Computed values

At the scalar-relativistic r2SCAN level, a single gas-phase pair of neutral Ti and Nb atoms (lowest-lying state found, rV(r)/(Z_1Z_2) in atomic units) (remark: not checked against measurements; r2SCAN's free Ti atom has a configuration that isn't the lowest in CCSD(T)) shows a Coulomb screening function at an internuclear distance of 0.9 Å of 0.0124, a Coulomb screening function at an internuclear distance of 1 Å of 0.00835, a Coulomb screening function at an internuclear distance of 1.1 Å of 0.00552, a Coulomb screening function at an internuclear distance of 1.2 Å of 0.00356, a Coulomb screening function at an internuclear distance of 1.3 Å of 0.00218 and a Coulomb screening function at an internuclear distance of 1.4 Å of 0.00121.

According to DD-r2SCAN, Ba replacing Zr in m-zirconium dioxide (ground-state structure at each charge state q) (remark: not checked against measurements) has a minimum principal component of the elastic dipole tensor, charge state -2, Fermi level at the valence band maximum (positive for expansion) of 13.5 eV, a P2 (principal elastic dipole components ordered P1 ≤ P2 ≤ P3, positive = expansive), q = -2, EF = E_VBM of 26.6 eV and a maximum principal elastic dipole, charge -2, EF − E_VBM = 0 (positive for expansion) of 36.3 eV.

At the r2SCAN ΔSCF on r2SCAN+rVV10 geometries level, a C atom (in C2H6N; bonded to 3 H and N; one of 2 alike) of the adsorbed product of the step SiMe3(NMe2) → SiMe3* + NMe2* on pristine β-Ga₂O₃(010) (surface coverage 0.73 nm⁻²) (remark: not checked against measurements; the surface is metastable, as it has a lower form; the product may have lower forms) shows a ΔBE(C 1s) vs. C bonded to 3 H and 1 N in Me3SiNMe2(g) of -0.08 eV, a ΔBE_initial(C 1s) vs. C bonded to 3 H and N in SiMe3(NMe2)(g) of 1.14 eV and a final-state contribution to the C 1s core-level shift relative to C bonded to 3 H and N in gas-phase SiMe3(NMe2) of -1.22 eV.

At the DFT-r2SCAN level, an Al atom (bonded to 5 O at 1.79 to 2.05 Å; 5.5 Å into the amorphous Al2O3 from the electrode's outer plane) in a stack of amorphous Al₂O₃ MIM capacitor with W(110) electrodes (remark: one small model of the interface; the stack has a lower, rebuilt form) shows a ground-state Bader charge of Al of 2.58 e and an on-site electron population difference, core-hole state minus ground state, in bands within ~1 eV of EF of 0.12.

At the HSE06 on r2SCAN geometries level, an O atom (bonded to 2 Ga and 1 Zn; 3.17 Å from the defect) at interstitial H (charge -1; as H on metal; nearest metals Ga at 1.7 Å, Ga at 1.8 Å, Ga at 2.5 Å, In at 2.8 Å and Ga at 3.2 Å) in a-InGaZnO₄ (cooling rate 270 K/ps) (remark: such values missed their lab check; a learned potential made the glass; usually not the lowest form at this charge; includes a lasting rearrangement of the glass; the sign means little, as η is near 1) shows an electric quadrupole coupling constant C_Q of the O-17 nucleus of -4.58 MHz.

According to ωB97M-V//ωB97X-D3(BJ), the gas-phase dissociation AlMeCl2⁻ → AlMeCl + Cl⁻ (remark: not checked against measurements) has an energy of dissociation at 0 K of 2.28 eV.

At the r2SCAN with half a core hole level, an O atom (neighbours Ga at 1.93 Å (which has 4 O), Zn at 1.98 Å (4 O), Zn at 1.99 Å (5 O), In at 2.17 Å (6 O); 2.52 Å from the defect) at an O vacancy (charge 0; the missing O was bonded to 1 In, 1 Ga and 2 Zn; nearest metals Zn at 1.5 Å, Ga at 1.7 Å, In at 1.9 Å, Zn at 2.6 Å and Zn at 3.6 Å) in a-InGaZnO (In:Ga:Zn = 2:1:2) (remark: such values missed their lab check; a learned potential made the glass) shows an O K-edge absorption onset shift relative to the same atom without the defect of -0.64 eV and an O K-edge XANES centroid shift (same atom, with defect minus without) of -0.10 eV.

According to ωB97M-V//PBE0-D3(BJ), the gas-phase reaction Al(OtBu)3 + H2S → Al(OtBu)2(SH) + tBuOH (remark: not checked against measurements) has a 298 K reaction enthalpy of 30.1 kJ/mol, a ΔrG (298 K, 1 bar) of 18 kJ/mol, a ΔrG (500 K, 1 bar) of 7 kJ/mol and a ΔrG (700 K, 1 bar) of -5 kJ/mol.

At the RPBE//r2SCAN+rVV10 level, the reaction BuCHCH2 → C6H11* + H* (by C-H scission; BuCHCH2 = 1-hexene) on bare (111) face of copper (surface cell area 0.88 nm²) (remark: r2SCAN+rVV10 missed its lab check on barriers) shows a ΔE‡ (from the adsorbed state) of 1.15 eV and a ΔE‡ relative to the separated reactants of 1.80 eV.

At the DFT-r2SCAN level, a C-on-Si antisite defect in 4H-silicon carbide (ground-state structure at each charge state q) (remark: not checked against measurements) shows a relaxation volume in charge state 0 of -9.7 Å3, a dE_f/dε for biaxial strain in the (001) plane, tension positive, q = 0 of 253 meV/% and a formation energy change per unit tensile strain under [100] uniaxial stress, defect charge 0 of 101 meV/%.

At the transition-state theory on optB88-vdW//r2SCAN+rVV10 level, the reaction Hf(NMe2)4 → C8H23HfN4* + H* (by C-H scission; Hf(NMe2)4 = tetrakis(dimethylamido)hafnium) at a full inhibitor layer of pyridine (bound by pyridine → C5H4N* + ½ H2; 4.7 per nm²) on bare (110) face of tungsten (10 Pa gas pressure, 1.48 nm² cell) (remark: not checked against measurements; the inhibitors move aside, over an unknown barrier; with estimated vibrations) shows an Arrhenius activation energy of the reaction from the adsorbed state at 250 °C of 2.19 eV, a log10 k_fwd (k_fwd in s⁻¹, adsorbed reactant) at 250 °C of -12.6, a log10 of the rate constant of the reverse reaction in s⁻¹ at 250 °C of 4.3 and a base-10 logarithm of the reactive sticking coefficient, 250 °C of -24.6.

According to transition-state theory on RPBE with rev-vdW-DF2's prefactor, an isolated Ir adatom on the clean (001) surface of tetragonal β-Mo₂N-type W₂N (remark: the same calculation in r2SCAN+rVV10 missed its lab check on barriers; the adatom is metastable, as it's lower once it enters or rearranges the surface; the surface is metastable, as it has a lower form) has a single-path hopping rate in the second most favourable direction at 25 °C of 2.3e-16 s⁻¹, a single-path hopping rate in the second most favourable direction at 100 °C of 7.9e-11 s⁻¹, a single-path hopping rate in the second most favourable direction at 250 °C of 0.00017 s⁻¹ and a single-path hopping rate in the second most favourable direction at 400 °C of 0.53 s⁻¹.

At the optB88-vdW//rev-vdW-DF2 level, *RuF₅ + *H → *RuF₄ + *HF on Ru(0001) (remark: the same calculation in rev-vdW-DF2 missed its lab check; probably too high; only an estimate, as no saddle converged) shows an energy barrier measured from the isolated adsorbed reactants of 1.42 eV.

According to DFT-PBEsol, the Si adatom on the Si-terminated (110) surface of C49 TiSi₂ (lowest-energy surface reconstruction found within the (1×1) cell) (remark: not checked against measurements; its lowest form is 2 × Si vacancy plus 3 × Si adatom; a lower form of the defect may exist; may not be converged with the cell's size; uses lower magnetic states in which it wasn't relaxed; another, rearranged cut of this plane is lower; this form of the face wouldn't be stable in equilibrium) has an effective formation energy at 300 °C relative to the stoichiometric bulk crystal of -1.78 eV.

According to DFT-HSE06, In on Si's site next to interstitial Si in diamond cubic Si in Fd-3m (charge 0, spin 1/2, about Cs symmetry, nucleus: In with 5 Si at 2.44 to 2.79 Å, part of the defect, 2.52 Å from the atom with the most spin) (remark: probably depends on the cell's size) has a spin density integrated over the atom's Voronoi cell of 0.034 electrons, a net s-electron spin within the atom's projector augmented-wave sphere of 0.002 electrons, an atomic p spin population ρp (PAW sphere) of 0.028 electrons and a d-orbital spin population in the atom's PAW sphere of 0.004 electrons.

According to DFT-r2SCAN, tungsten disilicide (WSi₂) in No. 139 (C11b, (110) biaxial tension, in-plane ε1 = ε2, out-of-plane σ3 = 0) has an average in-plane true stress at 0.8% biaxial strain of 4.70 GPa, an average in-plane true stress at 2% biaxial strain of 11.0 GPa, an average in-plane true stress at 4% biaxial strain of 19.5 GPa, an average in-plane true stress at 6% biaxial strain of 25.9 GPa and an average in-plane true stress at 8% biaxial strain of 30.6 GPa.

At the transition-state theory on r2SCAN+rVV10 level, trimethylaluminium adsorbed on a full inhibitor layer of bis(dimethylamino)dimethylsilane (bound by SiMe2(NMe2)2 + H* → SiC4H12N* + C2H7N; 1.8 per nm²) on a-Al₂O₃ (7.2 OH/nm²) (surface cell area 1.11 nm²) (remark: not checked against measurements; one patch of a glass that a learned potential made; the slab has a lower form; with estimated vibrations) shows an Arrhenius Ea for molecular desorption at 250 °C of 1.67 eV, a log10(ν_des / s⁻¹) for desorption of the intact molecule at 250 °C of 19.9, a log10 k_des (k_des in s⁻¹) for desorption of the intact molecule at 150 °C of 0.0, a log10 k_des (k_des in s⁻¹) for desorption of the intact molecule at 250 °C of 3.8 and a log10 k_des (k_des in s⁻¹) for desorption of the intact molecule at 350 °C of 6.4.

At the B2GP-PLYP-D3(BJ)//ωB97X-D3(BJ) level, the gas-phase dissociation MoF3Cl → MoF3 + Cl (remark: not checked against measurements) shows a dissociation energy at 0 K of 3.30 eV.

At the harmonic transition-state theory on RPBE//rev-vdW-DF2 level, the bond-breaking step that turns adsorbed SiF₄ into adsorbed SiF₃ plus fluorine adatom on Co/Si-terminated CoSi(100) (remark: DFT didn't follow the whole path; the reactant is unbound in this method, so this means little) shows a log10(k1/s⁻¹), forward step, T = 200 °C of -0.3, a log10(k1/s⁻¹), forward step, T = 300 °C of 1.8 and a log10(k1/s⁻¹), forward step, T = 400 °C of 3.3.

According to DFT-PBEsol, rutile TiO₂ (C2/c structure, (111) layer retaining 50% of its full misfit strain on WO₂) (remark: not checked against measurements) has a strain-induced energy change ΔE from the zero-stress state of 25.3 meV per formula unit, a mean in-plane stress σ∥ (tension positive) of 4.8 GPa, an in-plane strain εa imposed through the basal lattice constant (tensile > 0) of 3.23 % and an in-plane strain ε∥ applied via c (> 0 for tension) of -2.90 %.

According to PBEsol on r2SCAN geometries, slip by 1/2[1-10] on (110) in MgO in Fm-3m (under 3% tensile strain along the plane's normal, counting the work against that constant stress) (remark: not checked against measurements) has an unstable stacking fault energy γ_usf with relaxation only normal to the slip plane of 735 mJ/m².

At the B2GP-PLYP-D3(BJ)//ωB97X-D3(BJ) level, the dissociative attachment process e + CoFCl₂ → F + CoCl₂⁻ in the gas phase (remark: not checked against measurements; spin-contaminated) shows a thermochemical onset at 0 K of -0.07 eV.

According to ωB97M-V/C-PCM//B3LYP-D4 with no outer waters and a literature proton hydration energy, the aqueous equilibrium C2H6O7P2²⁻ ⇌ C2H5O7P2³⁻ + H⁺ (ligand, in any protonation state: 1-hydroxyethane-1,1-diphosphonate) (remark: the same calculation in ωB97M-V/SMD missed its lab check) has a −log Ka at 25 °C of 12.2.

According to r2SCAN+rVV10, the band of the Mo-C stretch of C bonded to Mo and O (one mode per cell) at the reacting site after the step Mo(CO)6 → Mo(CO)5* + CO on hydroxylated monoclinic HfO2(-111), with 2.3 terminal OH and 2.3 bridging OH per nm² (1.3 nm² cell) (remark: not checked against measurements; the product may have lower forms) has an IIR per cell (E ⊥ surface) of 8.1 km/mol.